Calculated properties

C$_{15}$H$_{17}$FeI$_{2}$N$_{2}$O$_{3}$ (space group P$\bar{1}$, no. 2) was studied in r2SCAN+rVV10, where its electric field gradient V$_{zz}$ at Fe equals 3.06 ×10²¹ V/m² and its Fe-site field-gradient asymmetry parameter equals 0.77.
Within r2SCAN+rVV10, InSn$_{2}$Br$_{5}$ (space group I4/mcm, no. 140) is found to have an electric field gradient V$_{zz}$ at In of 0.58 ×10²¹ V/m², an In-site field-gradient asymmetry parameter of 0.00, a magnitude of e²qQ/h at the In site of 10.9 MHz, a maximum indium nuclear quadrupole resonance (NQR) frequency of 1.82 MHz, an electric field gradient V$_{zz}$ at Sn of 11.1 ×10²¹ V/m² and a Sn-site field-gradient asymmetry parameter of 0.71.